First-principles data

formula  space group  system  functional  substitution energy [eV]
KBrF4  I4/mcm  Na substituting for K, 1 in 4  PBEsol+D3(BJ)  0.51